Simulation summary

orthorhombic VWPd2 in Cmmm, #65 / PBEsol / phonon-limited resistivity at 300 K 18.0 μΩ cm
monoclinic CaNb2O6 in C2/m, #12, biaxial ε∥ = -0.5%, (001) plane / r2SCAN / energy relative to the unstrained cell 0.468 meV/atom / mean in-plane stress, positive in tension -1.089 GPa
orthorhombic YBi3O4Se2 in Amm2, #38, biaxial ε∥ = +0.5%, (001) plane / PBEsol / static dielectric constant 80.5
cubic TiRhBi in F-43m, #216 / vdW-DF / volume 21.8 Å³/atom
rhombohedral CsAlC2O6 in R-3, #148 / PBEsol / volume 13.0 Å³/atom
2H-VSe2 / HSE06+D3(BJ) / net magnetic moment 0.33 μB/atom
monoclinic Ir2Rh2Cu in Cm, #8, at a pressure of 5 GPa / r2SCAN / volume 13.3 Å³/atom
CuAgS4O10 in P-1 / rVV10 / density 3.158 g/cm³ / mean distance to the nearest neighbour 1.606 Å / lattice constant a 4.920 Å / lattice constant b 6.591 Å / lattice constant c 8.381 Å / mean distance from the S site to its 3 nearest neighbours 1.596 Å